DFT results

formula & space group & case & method & strain normal to the (001) plane [%] \\
\hline
Cu$_{4}$Sn & I4/m, no. 87 & ε$_{biax}$ = -1.6% in the (001) plane & r2SCAN & 1.960 \\